First-principles data

S8 V3 Zr1 (space group P-3m1) by DFT (LDA) → E<sub>f</sub> -1.08 eV per atom